Relaxed structures from a DFT study of SiH2CH3 adsorbed on Si-terminated tetragonal WSi2(112) precovered with 9.6 CO per nm²

They can include metastable forms and reference structures, such as a clean host or a free molecule. Learned potentials proposed many of the starting structures, and made any amorphous part.

A slab (C13H5O12Si61W24), relaxed in rev-vdW-DF2 with the first 48 atoms held:
115
Lattice="12.8777 0 0 -3.2607 9.6582 0 0 0 27.5" pbc="T T F"
Si 3.079 3.092 6
Si 9.518 3.092 6
Si -0.154 6.311 6
Si 6.285 6.311 6
Si 3.051 9.531 6
Si 9.49 9.531 6
Si 5.51 2.3 6.67
Si 11.949 2.3 6.67
Si 2.276 5.519 6.67
Si 8.715 5.519 6.67
Si -0.957 8.739 6.67
Si 5.482 8.739 6.67
W 1.479 1.485 7.322
W 7.918 1.485 7.322
W 4.685 4.705 7.322
W 11.124 4.705 7.322
W 1.451 7.924 7.322
W 7.89 7.924 7.322
Si 3.887 0.671 7.973
Si 10.326 0.671 7.973
Si 0.654 3.89 7.973
Si 7.093 3.89 7.973
Si 3.86 7.109 7.973
Si 10.299 7.109 7.973
Si 3.085 3.098 8.643
Si 9.524 3.098 8.643
Si -0.148 6.317 8.643
Si 6.29 6.317 8.643
Si 3.057 9.537 8.643
Si 9.496 9.537 8.643
W 5.493 2.283 9.294
W 11.932 2.283 9.294
W 2.26 5.503 9.294
W 8.699 5.503 9.294
W -0.973 8.722 9.294
W 5.465 8.722 9.294
Si 1.462 1.468 9.946
Si 7.901 1.468 9.946
Si 4.668 4.688 9.946
Si 11.107 4.688 9.946
Si 1.435 7.907 9.946
Si 7.874 7.907 9.946
Si 3.893 0.676 10.616
Si 10.332 0.676 10.616
Si 0.66 3.896 10.616
Si 7.099 3.896 10.616
Si 3.866 7.115 10.616
Si 10.304 7.115 10.616
W 3.043 9.563 11.244
W 3.083 3.047 11.324
W 9.514 3.083 11.322
W -0.159 6.312 11.327
W 6.292 6.299 11.325
W 9.474 9.519 11.322
Si 11.888 2.29 11.905
Si 2.347 5.445 11.93
Si 8.737 5.484 11.862
Si -0.99 8.716 11.876
Si 5.427 8.689 11.905
Si 5.492 2.292 11.988
Si 1.534 8.044 12.459
Si 1.456 1.433 12.586
Si 7.876 1.529 12.611
Si 7.858 7.945 12.603
Si 11.137 4.706 12.745
Si 4.665 4.639 12.868
W 3.811 7.172 13.225
W 10.316 0.622 13.29
W 0.608 3.845 13.255
W 7.237 3.929 13.349
W 10.293 7.128 13.287
W 3.881 0.692 13.406
Si 2.836 3.071 13.84
Si 9.614 3.045 13.938
Si 6.079 6.345 13.932
Si 9.634 9.485 13.918
Si 1.016 6.179 13.992
Si -0.435 8.103 14.3
Si 4.758 9.316 14.297
Si 8.313 6.061 14.385
Si 12.179 2.054 14.485
Si 5.72 2.183 14.656
C 3.995 4.062 14.843
C 10.803 6.125 14.918
Si 2.431 9.164 14.907
C 2.406 6.681 15.113
C 7.397 9.52 15.092
C 3.059 1.103 15.181
C 0.729 4.023 15.243
C 7.522 3.604 15.314
O 4.877 3.316 15.612
Si 3.901 5.76 15.569
C 10.854 2.76 15.711
O -1.76 5.607 15.929
O 2.069 7.822 15.896
C 6.006 0.94 16.17
O 2.609 1.331 16.241
C -0.603 8.2 16.237
C 4.944 9.073 16.156
O 7.655 9.097 16.162
C 8.339 6.23 16.262
O 0.862 4.093 16.403
O 7.706 3.486 16.467
O 10.492 2.742 16.834
O 6.165 1.15 17.34
O 5.004 9.062 17.305
O 8.449 6.413 17.386
O -0.654 8.027 17.365
Si 4.485 5.845 17.865
H 5.908 6.238 18.055
H 4.824 3.406 18.226
H 3.09 3.821 18.271
H 3.601 6.911 18.419
C 4.096 4.153 18.568
H 4.13 4.21 19.667

A slab (C13H5O12Si61W24), relaxed in rev-vdW-DF2 with the first 48 atoms held:
115
Lattice="12.8777 0 0 -3.2607 9.6582 0 0 0 27.5" pbc="T T F"
Si 3.079 3.092 6
Si 9.518 3.092 6
Si -0.154 6.311 6
Si 6.285 6.311 6
Si 3.051 9.531 6
Si 9.49 9.531 6
Si 5.51 2.3 6.67
Si 11.949 2.3 6.67
Si 2.276 5.519 6.67
Si 8.715 5.519 6.67
Si -0.957 8.739 6.67
Si 5.482 8.739 6.67
W 1.479 1.485 7.322
W 7.918 1.485 7.322
W 4.685 4.705 7.322
W 11.124 4.705 7.322
W 1.451 7.924 7.322
W 7.89 7.924 7.322
Si 3.887 0.671 7.973
Si 10.326 0.671 7.973
Si 0.654 3.89 7.973
Si 7.093 3.89 7.973
Si 3.86 7.109 7.973
Si 10.299 7.109 7.973
Si 3.085 3.098 8.643
Si 9.524 3.098 8.643
Si -0.148 6.317 8.643
Si 6.29 6.317 8.643
Si 3.057 9.537 8.643
Si 9.496 9.537 8.643
W 5.493 2.283 9.294
W 11.932 2.283 9.294
W 2.26 5.503 9.294
W 8.699 5.503 9.294
W -0.973 8.722 9.294
W 5.465 8.722 9.294
Si 1.462 1.468 9.946
Si 7.901 1.468 9.946
Si 4.668 4.688 9.946
Si 11.107 4.688 9.946
Si 1.435 7.907 9.946
Si 7.874 7.907 9.946
Si 3.893 0.676 10.616
Si 10.332 0.676 10.616
Si 0.66 3.896 10.616
Si 7.099 3.896 10.616
Si 3.866 7.115 10.616
Si 10.304 7.115 10.616
W 3.129 3.094 11.283
W 9.488 3.074 11.337
W 6.298 6.313 11.287
W 3.016 9.508 11.331
W 9.51 9.531 11.29
W -0.202 6.317 11.385
Si 5.507 2.285 11.931
Si 8.802 5.446 11.872
Si 5.397 8.708 11.937
Si 11.918 2.287 12.028
Si 2.222 5.493 11.976
Si -0.977 8.719 11.96
Si 7.835 8.084 12.396
Si 4.742 4.721 12.498
Si 1.428 1.479 12.704
Si 7.899 1.487 12.707
Si 11.127 4.672 12.694
Si 1.383 7.85 12.76
W 10.233 0.638 13.233
W 0.765 3.847 13.174
W 7.114 3.902 13.336
W 3.978 0.693 13.388
W 3.828 7.077 13.385
W 10.205 7.256 13.354
Si 3.082 2.999 13.78
Si 7.634 6.304 13.829
Si 3.118 9.483 13.843
Si 9.633 3.055 13.926
Si 9.262 9.634 13.851
Si -0.404 6.264 14.17
Si 5.974 8.073 14.46
Si -1.13 9.1 14.684
C 0.507 1.342 14.847
Si 5.591 2.356 14.767
Si 2.52 5.089 14.805
Si 5.352 5.507 14.76
C 0.199 4.764 15.129
C 10.382 0.491 15.245
C 4.114 4.184 15.249
C 7.541 3.899 15.309
C 9.885 6.662 15.252
C 3.252 7.451 15.279
C 4.172 0.407 15.369
C 6.826 1.027 15.421
O 1.449 0.711 15.661
Si -0.231 2.987 15.682
C 10.705 3.201 15.704
C -0.361 7.671 15.685
O 4.674 3.138 16.005
O 1.341 5.244 15.952
C 5.996 6.965 16.13
O 7.577 0.816 16.325
O 10.562 0.405 16.396
O 9.726 6.368 16.364
O 2.985 7.654 16.397
O 4.319 0.297 16.525
O 7.659 3.971 16.464
O 10.165 3.377 16.751
O -0.279 7.358 16.83
O 6.322 6.974 17.265
H 2.779 2.096 17.753
Si 0.404 2.853 17.97
H 2.676 3.863 18.004
C 2.248 2.893 18.29
H -0.223 1.581 18.439
H -0.296 4.018 18.585
H 2.421 2.749 19.368

A slab (C13H5O12Si61W24), relaxed in rev-vdW-DF2 with the first 48 atoms held:
115
Lattice="12.8777 0 0 -3.2607 9.6582 0 0 0 27.5" pbc="T T F"
Si 3.079 3.092 6
Si 9.518 3.092 6
Si -0.154 6.311 6
Si 6.285 6.311 6
Si 3.051 9.531 6
Si 9.49 9.531 6
Si 5.51 2.3 6.67
Si 11.949 2.3 6.67
Si 2.276 5.519 6.67
Si 8.715 5.519 6.67
Si -0.957 8.739 6.67
Si 5.482 8.739 6.67
W 1.479 1.485 7.322
W 7.918 1.485 7.322
W 4.685 4.705 7.322
W 11.124 4.705 7.322
W 1.451 7.924 7.322
W 7.89 7.924 7.322
Si 3.887 0.671 7.973
Si 10.326 0.671 7.973
Si 0.654 3.89 7.973
Si 7.093 3.89 7.973
Si 3.86 7.109 7.973
Si 10.299 7.109 7.973
Si 3.085 3.098 8.643
Si 9.524 3.098 8.643
Si -0.148 6.317 8.643
Si 6.29 6.317 8.643
Si 3.057 9.537 8.643
Si 9.496 9.537 8.643
W 5.493 2.283 9.294
W 11.932 2.283 9.294
W 2.26 5.503 9.294
W 8.699 5.503 9.294
W -0.973 8.722 9.294
W 5.465 8.722 9.294
Si 1.462 1.468 9.946
Si 7.901 1.468 9.946
Si 4.668 4.688 9.946
Si 11.107 4.688 9.946
Si 1.435 7.907 9.946
Si 7.874 7.907 9.946
Si 3.893 0.676 10.616
Si 10.332 0.676 10.616
Si 0.66 3.896 10.616
Si 7.099 3.896 10.616
Si 3.866 7.115 10.616
Si 10.304 7.115 10.616
W 3.097 3.078 11.333
W 9.521 3.072 11.31
W -0.167 6.31 11.272
W 6.259 6.286 11.282
W 3.034 9.536 11.307
W 9.49 9.531 11.308
Si 5.501 2.324 11.903
Si -0.966 8.727 11.893
Si 5.455 8.696 11.892
Si 11.908 2.3 12.04
Si 2.251 5.512 11.96
Si 8.742 5.478 11.978
Si 1.398 1.478 12.546
Si 7.958 1.461 12.645
Si 7.879 7.896 12.609
Si 11.129 4.715 12.672
Si 1.361 7.863 12.78
Si 4.727 4.681 12.868
W 7.185 3.826 13.239
W 0.71 3.908 13.211
W 10.324 7.185 13.2
W 10.316 0.653 13.262
W 3.941 0.73 13.391
W 3.784 7.212 13.4
Si 6.798 6.2 13.849
Si 3.086 9.597 13.795
Si 2.775 2.828 13.89
Si 9.585 3.062 13.887
Si -0.268 6.371 13.878
Si 9.377 9.519 13.861
Si 5.889 8.455 14.453
Si -0.881 8.642 14.531
Si 2.524 5.178 14.629
Si 5.596 2.441 14.666
C 4.202 4.44 15.079
C 9.58 6.867 15.053
C 7.463 4.049 15.216
C 0.267 5.191 15.172
C 3.027 7.66 15.192
C 10.57 0.817 15.256
Si 5.035 6.09 15.339
C 1.039 0.138 15.352
C 4.027 0.583 15.383
C 6.796 1.135 15.38
Si -0.321 3.475 15.54
C 10.627 3.663 15.559
O 4.656 3.321 15.788
O 1.491 5.486 15.897
O 9.175 6.772 16.138
O 2.588 7.953 16.24
O 7.556 0.898 16.273
C 5.739 7.647 16.323
C -0.501 7.812 16.296
O 0.863 0.598 16.447
O 10.706 0.871 16.412
O 7.473 4.183 16.373
O 10.074 4.053 16.544
O 4.055 0.568 16.553
O -0.571 7.46 17.376
O 6.007 7.994 17.42
H 2.539 2.186 17.708
Si 0.264 3.238 17.838
H 2.642 3.965 17.848
C 2.098 3.071 18.182
H -0.541 2.12 18.399
H -0.243 4.531 18.394
H 2.239 2.976 19.27

A slab (C12O12Si60W24), relaxed in rev-vdW-DF2 with the first 48 atoms held:
108
Lattice="12.8777 0 0 -3.2607 9.6582 0 0 0 27.5" pbc="T T F"
Si 3.079 3.092 6
Si 9.518 3.092 6
Si -0.154 6.311 6
Si 6.285 6.311 6
Si 3.051 9.531 6
Si 9.49 9.531 6
Si 5.51 2.3 6.67
Si 11.949 2.3 6.67
Si 2.276 5.519 6.67
Si 8.715 5.519 6.67
Si -0.957 8.739 6.67
Si 5.482 8.739 6.67
W 1.479 1.485 7.322
W 7.918 1.485 7.322
W 4.685 4.705 7.322
W 11.124 4.705 7.322
W 1.451 7.924 7.322
W 7.89 7.924 7.322
Si 3.887 0.671 7.973
Si 10.326 0.671 7.973
Si 0.654 3.89 7.973
Si 7.093 3.89 7.973
Si 3.86 7.109 7.973
Si 10.299 7.109 7.973
Si 3.085 3.098 8.643
Si 9.524 3.098 8.643
Si -0.148 6.317 8.643
Si 6.29 6.317 8.643
Si 3.057 9.537 8.643
Si 9.496 9.537 8.643
W 5.493 2.283 9.294
W 11.932 2.283 9.294
W 2.26 5.503 9.294
W 8.699 5.503 9.294
W -0.973 8.722 9.294
W 5.465 8.722 9.294
Si 1.462 1.468 9.946
Si 7.901 1.468 9.946
Si 4.668 4.688 9.946
Si 11.107 4.688 9.946
Si 1.435 7.907 9.946
Si 7.874 7.907 9.946
Si 3.893 0.676 10.616
Si 10.332 0.676 10.616
Si 0.66 3.896 10.616
Si 7.099 3.896 10.616
Si 3.866 7.115 10.616
Si 10.304 7.115 10.616
W 3.039 9.565 11.243
W 3.083 3.048 11.324
W 9.527 3.08 11.335
W -0.17 6.308 11.293
W 6.29 6.297 11.33
W 9.476 9.522 11.33
Si 11.898 2.296 11.908
Si 2.331 5.444 11.911
Si 8.741 5.481 11.87
Si -0.988 8.718 11.878
Si 5.417 8.682 11.906
Si 5.495 2.289 11.986
Si 1.526 8.015 12.448
Si 1.473 1.447 12.593
Si 7.875 1.517 12.631
Si 7.853 7.951 12.596
Si 11.174 4.722 12.734
Si 4.676 4.647 12.866
W 3.783 7.156 13.197
W 10.318 0.616 13.296
W 0.638 3.851 13.266
W 7.248 3.932 13.343
W 10.31 7.127 13.3
W 3.9 0.673 13.392
Si 9.599 3.022 13.933
Si 2.877 3.08 13.865
Si 9.623 9.472 13.92
Si 6.024 6.342 14.044
Si 1.285 6.142 14.066
Si -0.323 7.991 14.244
Si 4.853 9.218 14.334
Si 8.291 6.085 14.369
Si -0.677 2.057 14.467
Si 5.731 2.161 14.639
Si 2.514 9.131 14.847
C 4.024 4.043 14.911
C 10.788 6.143 14.952
C 7.412 9.609 15.135
C 3.03 1.023 15.157
C 2.667 6.68 15.179
C 7.526 3.615 15.314
C 0.706 4.041 15.26
O 4.887 3.242 15.643
C 10.862 2.78 15.674
Si 4.195 5.764 15.674
O 2.235 7.832 15.915
O -1.809 5.624 15.97
C 6.147 0.909 16.109
O 2.542 1.209 16.207
C -0.376 8.088 16.244
C 5.019 8.783 16.212
O 7.671 9.243 16.224
C 8.213 6.264 16.258
O 0.806 4.11 16.421
O 7.722 3.497 16.462
O 10.518 2.791 16.802
O 6.378 1.094 17.267
O 8.118 6.464 17.379
O -0.431 7.883 17.362
O 5.016 8.824 17.357
